First-principles data

FeCoB2 (Amm2)
functional: DFT-PBE
total magnetic moment per atom: 0.20 μB/atom

CoPbH3 (Cmcm), at 3 GPa
functional: rVV10
mean atomic volume: 10.9 Å³ per atom